Calculated properties

crystal, case, theory, remark, E − Ev of Si for the vertical +2 → +1 transition [eV], "structural relaxation energy after vertical charging, q = +2 to q = +1 [eV]", "total mass-weighted displacement, +2/+1 [amu^½ Å]"
oxygen vacancy near the interface of silicon (110) with SiO2, "3.5 Å from interface 1 in a-SiO2, coordinated by 2 Si", DFT-HSE06, one site in one model; one charge is only metastable; not converged with the cell's size; this method missed its lab check, 1.49, 2.12, 3.4